Calculated properties

According to a test of r2SCAN's magnetic order (no splitting calculated), K2MoCl6 (space group I4/mmm) has a HSE06 mean altermagnetic band splitting of 0.000 eV.